DFT results

We ran r²SCAN+rVV10 on a Si dangling bond (backed by two Si and one Ge, a model of the Pb1 centre) near the interface of SiO2 on Si0.75Ge0.25(001) strained to Si (1.0 Å into the Si0.75Ge0.25 from interface 1, total charge 0, reaction: Si• + HF → Si-F + H) (remark: one path at one site in one model; an end point may not be fully relaxed; not checked against measurements) and found that its ΔEFS vs. DB⁰ + HF(g) is 0.26 eV and its ΔE(∞), reactants and products each at infinite separation is 0.41 eV.
We ran HSE06 on a near-interface Ge dangling bond with two Si and one Ge back-bonds at SiO2 on strain-relaxed Si0.5Ge0.5(001) (0.9 Å into the Si0.5Ge0.5 from interface 1, total charge 0, reaction: Ge• + HF → Ge-F + H) (remark: one path at one site in one model; the released atom ends up bonded, not free; the products have a lower arrangement; not checked against measurements) and found that its ΔEFS vs. DB⁰ + HF(g) is 0.33 eV.
We ran r²SCAN+rVV10 on a Si dangling bond (backed by three Si) near the interface of HfO2 on Si(001) (0.6 Å into the Si from interface 1, the upper (001) face of Si against HfO2, total charge 0, reaction: among the atoms of Si• + HF, a step that breaks Si-Si, Hf-F and O-H and forms Si-F, Si-H and O-Hf) (remark: one path at one site in one model; an end point may not be fully relaxed; the path dips below its end; not checked against measurements) and found that its ΔEFS vs. DB⁰ + HF(g) is -1.23 eV.
When dangling bond on a germanium atom with two Ge and one O nearest neighbors, in the vicinity of the Al2O3/Ge(001) interface (0.3 Å into the Ge from interface 2, the lower (001) face of Ge against Al2O3, total charge 0, reaction: Ge• + HF → Ge-F + H) is calculated with RPBE (remark: one path at one site in one model; the released atom ends up bonded, not free; not checked against measurements), the ΔEFS vs. DB⁰ + HF(g) is 0.48 eV and the ΔE(∞), reactants and products each at infinite separation is 2.32 eV.